First-principles data

DFT-HSE06 gives Vac<sub>Al</sub>–Hf<sub>Al</sub> in AlN (charge +1, spin 3/2, about Cs symmetry, nucleus: Al with 4 N at 1.87 to 1.88 Å, 1.88 Å from the atom with the most spin, mean of 2 alike) (remark: the ground state is unsure) an e²qQ/h of ²⁷Al of 2.97 MHz, a η of 0.78, a spin-up minus spin-down electron count in the atom's Voronoi cell of 0.000 electrons, a s-orbital spin population in the atom's PAW sphere of -0.003 electrons, a p-orbital spin population in the atom's PAW sphere of -0.005 electrons and a d-orbital spin population in the atom's PAW sphere of 0.004 electrons. PBEsol on HSE06 geometries gives Ir<sub>Al</sub> in sapphire (Al<sub>2</sub>O<sub>3</sub>) (charge +3, spin 3/2, about C3 symmetry, nucleus: Al with 6 O at 1.78 to 2.15 Å, 2.79 Å from the atom with the most spin) an e²qQ/h of ²⁷Al of 12.3 MHz and a spin-up minus spin-down electron count in the atom's Voronoi cell of 0.004 electrons.